r²SCAN predicts that an isolated sheet of TaSnS<sub>4</sub> (biaxial strain ε<sub>∥</sub> = +3%) has a near-Fermi-level density of states (DOS, window half-width ≈ 0.2 eV) of 0.386 states/eV per atom. GGA-PBE predicts that a sheet of WPtTe4 has an E<sub>vac</sub> − E<sub>F</sub> of 4.17 eV. SevenNet-l3i5 (machine-learned potential) gives LiBiO<sub>2</sub> [P6<sub>3</sub>/mmc] (remark: without LO-TO splitting) an ω<sub>max</sub>(Γ) of 814 1/cm. r²SCAN gives scandium tantalate (ScTaO<sub>4</sub>) [P-4m2] a heat of formation of -3.34 eV atom⁻¹.